Σ5 (310)[001] symmetric tilt grain boundary in CsCl-type RhAl by GGA-PBEsol (remark: not checked against measurements) → grain boundary energy 1.473 J/m²